DFT results

According to r2SCAN+D3(BJ), a sheet of trigonal GaTeSiAs (P3m1, no. 156) (thickness of 3 layers) (remark: doubtful) has a calculated band gap of 0.62 eV.
At the LAK level, a Sb_P center (next to 3 Ru and 6 Zr) in trigonal zirconium ruthenium phosphide (P31m, no. 157) (substituted fraction x = 1/9) (remark: doubtful: it includes the strain energy of another functional's geometry) shows an energy of substitution of 2.23 eV.
According to r2SCAN+SOC, a Ga_In center in trigonal Hf3Rh2In3 (P31m, no. 157) (substituted fraction x = 1/18) (remark: doubtful: it includes the strain energy of another functional's geometry) has an energy of substitution of -0.11 eV.
At the r2SCAN meta-GGA level, Mo substituting for Zr (5-fold site) in Zr4N3 (P-1) (1 in 16) shows a length of lattice vector a of 3.248 Å, a unit-cell edge length b of 5.596 Å, a lattice parameter c of 5.593 Å, a doped-site bond distance d_avg, averaged over the 5 nearest neighbours of 2.293 Å and a ΔV_atom/V_atom of -1.361 %.
According to DFT (PBEsol), CsLi3Ta2Nb2S12 (C2/m) has a cell volume per atom of 19.4 A^3/atom.
At the r2SCAN meta-GGA level, tetragonal CaRh2Ge2 (P4/nmm, no. 129) shows a length of lattice vector a of 4.219 Å and a lattice parameter c of 10.01 Å.
According to PET-MAD-S 1.6 (machine-learned potential), a Pd_Ir center in monoclinic Y4RuIr (C2/c, no. 15) (substituted fraction x = 1/4) has an energy of substitution of 0.30 eV.
According to r2SCAN meta-GGA, a Vac_Bi× center in tetragonal SrInBi2 (P4/mmm, no. 123) (supercell of 32 atoms) has a mean radial displacement of the defect's first coordination shell (positive outward) of -0.020 Å and a maximum atomic displacement in the host lattice of 0.127 Å.
At the HSE06 hybrid DFT level, a neutral Ga vacancy (4-fold site) in GaI2 (C2) (48-atom cell) shows a calculated widest DOS gap near the Fermi level EF of 1.061 eV, a calculated E_gap (HOMO-LUMO) of 1.061 eV, a total spin magnetic moment of the cell of 1 Bohr magnetons and a maximum site-projected spin moment of 0.314 Bohr magnetons.
At the DFT (PBEsol) level, a (110)-oriented tetragonal Cr3Pd2 surface (I4/mmm, no. 139) (7.8 Å slab) shows a density of states N(E) averaged over approximately EF ± 0.2 eV of 0.933 states/eV per atom.
According to DFT-LDA, tetragonal MgYPd5AsP (P4mm, no. 99) (remark: doubtful: it includes the strain energy of another functional's geometry) has an excess enthalpy over a mechanical mixture of P4/mmm MgYPd5P2 and P4/mmm MgYPd5As2 of 2.688 meV atom⁻¹.
At the HSE06 hybrid DFT level, a (10-10)-oriented hexagonal Nb2PtAl3 surface (P63/mmc, no. 194) (4.5 Å slab) shows a calculated band gap of 0.00 eV.
At the rev-vdW-DF2 level, a (100)-oriented orthorhombic zirconium diselenide surface (Pca21, no. 29) (13.3 Å slab) (remark: doubtful: it includes the strain energy of another functional's geometry) shows an E_surf of 0.92 J m⁻².
According to HSE06 hybrid DFT, Ag substituting for Ti in BaTiO3 (Amm2) (1 in 8) has a calculated widest DOS gap near the Fermi level EF of 2.248 eV and a calculated E_gap (HOMO-LUMO) of 0.000 eV. Experiment gives undoped BaTiO3 (perovskite, P4mm) a band gap of 3.3 eV (approximate).
According to MACE-MPA-0 (machine-learned potential), a Cu_i× center in tetragonal CuMnTe2 (P-4m2, no. 115) (32-atom host supercell, chemical potentials taken from the elemental phases) has a defect formation energy of 0.22 eV.
At the SOGGA level, a Mn_Sn center in L12 Pd3Sn (Pm-3m, no. 221) (substituted fraction x = 1/8) (remark: doubtful) shows a total spin magnetic moment of the cell of 5.077 Bohr magnetons.
At the SCAN+rVV10 level, the (100) surface of LaPt2Ge (Cmcm) (10.2 Å film) shows a workfunction of 3.80 eV.
According to r2SCAN meta-GGA, a Br_S center (site 1 of 4) in triclinic Cd5ZnS4Se2 (P1, no. 1) (substituted fraction x = 1/8) has a length of lattice vector a of 4.186 Å, a unit-cell edge length b of 6.891 Å, a lattice parameter c of 11.14 Å, a doped-site bond distance d_avg, averaged over the 4 nearest neighbours of 2.850 Å and a ΔV_atom/V_atom of 3.526 %.
According to DFT-LDA, a Te_i× center in orthorhombic Sc7As2Te2 (Imm2, no. 44) (33-atom host supercell, chemical potentials taken from the elemental phases) (remark: doubtful: it includes the strain energy of another functional's geometry) has a defect formation energy of -0.81 eV.
At the DFT (PBEsol) level, a (110)-oriented monoclinic La3NOS2 surface (C2/m, no. 12) (7.8 Å slab) shows a calculated minimum direct band gap of 2.034 eV.
At the DFT (PBEsol) level, a (100)-oriented tetragonal LaBiO2Te surface (I4mm, no. 107) (6.1 Å slab) shows an IP of 4.48 eV.
According to DFT (PBEsol), a Zn_W center in tetragonal tungsten(VI) oxide (P-421m, no. 113) (substituted fraction x = 1/8) (remark: doubtful: the cell isn't fully relaxed) has a total spin magnetic moment of the cell of 2.222 Bohr magnetons and a maximum site-projected spin moment of 0.981 Bohr magnetons.
At the r2SCAN+rVV10 level, a (101)-oriented tetragonal Fe5Ir surface (P4/mmm, no. 123) (8.0 Å slab) shows a net magnetization of 2.61 μ_B/atom.
According to HISS+SOC, a (11-20)-oriented trigonal Na2SrO2 surface (P-3m1, no. 164) (7.5 Å slab) has an IP of 4.75 eV.
According to DFT (PBEsol), the (101) surface of WPt5Cu4 (P4/mmm) (10.9 Å film) has a workfunction of 5.10 eV.
According to r2SCAN meta-GGA, a (10-10) film of CaSn2 (thickness ~12 Å, Pb replacing the outermost Sn atoms) (remark: doubtful) has a workfunction of 4.20 eV.
According to SCAN+rVV10, orthorhombic MoPt2Si3 (Pmc21, no. 26) has a density of states N(E) averaged over approximately EF ± 0.4 eV of 0.193 states/eV per atom.
At the PET-OMat-S (machine-learned potential) level, cubic HfPtCuIn (F-43m, no. 216) shows a formation energy of -0.56 eV/atom.
At the MACE-MPA-0 (machine-learned potential) level, trigonal TaWN (P31m, no. 157) shows a minimum optical phonon frequency ω_min at the Γ point (imaginary modes negative) of 20.30 cm⁻¹.
At the HSE06 hybrid DFT level, In substituting for Mg in Ca3Mg2Ag (P4/mmm) (1 in 8) shows a density of states N(E) averaged over approximately EF ± 0.4 eV of 0.615 states/eV per atom.
According to r2SCAN meta-GGA, monoclinic MgAg2SiTeS3 (Cm, no. 8) has an orientationally averaged effective hole mass (harmonic average) of 0.820 m0, a modulus of rigidity (Hill average) of 16.74 GPa, a VRH Young's modulus of 45.57 GPa, an excess enthalpy over a mechanical mixture of I-42m MgAg2SiTe4 and I-42m MgAg2SiS4 of 21.18 meV atom⁻¹, a Voigt-Reuss-Hill Poisson ratio ν_VRH of 0.361 and a polycrystalline longitudinal sound velocity of 4.220 km/s.
According to PET-OMAD-S (machine-learned potential), tetragonal ZrIn2Ga (I4/mmm, no. 139) (remark: without LO-TO splitting) has a highest Γ-point phonon frequency of 186 cm⁻¹.